Simulation summary

DFT (r2SCAN) predicts that Mn3BeTe4 (space group P-4m2, tetragonal) has a net moment of 0.00 μB/atom. DFT (PBEsol) gives Co5Rh4 (space group I4/mmm, tetragonal) a net moment of 1.02 μB/atom.